Calculations on Cd2Co3O8 (space group P-1) with r2SCAN+U yield a mean Bader charge (Cd) of 1.40 e, a mean Bader charge (Co) of 1.67 e and a mean Bader charge (O) of -0.98 e.

Calculations on Ti2Pd4Au3 (space group C2/m) with r2SCAN meta-GGA yield a mean Bader charge (Ti) of 1.60 e, a mean Bader charge (Pd) of -0.38 e and a mean Bader charge (Au) of -0.56 e.

With r2SCAN meta-GGA, we obtain for SrMg4 (space group I4/m) a mean Bader charge (Sr) of 1.17 e and a mean Bader charge (Mg) of -0.29 e.

With r2SCAN+U, we obtain for ZnV2O(PO4)2 (space group Pnma) a mean Bader charge (Zn) of 1.47 e, a mean Bader charge (V) of 2.01 e, a mean Bader charge (P) of 3.88 e and a mean Bader charge (O) of -1.47 e.

With r2SCAN meta-GGA, we obtain for La4Ir3 (space group R-3m) a mean Bader charge (La) of 1.35 e and a mean Bader charge (Ir) of -1.81 e.

With r2SCAN meta-GGA, we obtain for CaSnF6 (space group Fm-3m) a mean Bader charge (Ca) of 1.73 e, a mean Bader charge (Sn) of 2.88 e and a mean Bader charge (F) of -0.77 e.

Calculations on La2CoF8 (space group C2/m) with r2SCAN+U yield a mean Bader charge (La) of 2.39 e, a mean Bader charge (Co) of 1.57 e and a mean Bader charge (F) of -0.79 e.

Calculations on HfWZn4 (space group F-43m) with r2SCAN meta-GGA yield a mean Bader charge (Hf) of 1.46 e, a mean Bader charge (W) of -0.35 e and a mean Bader charge (Zn) of -0.28 e.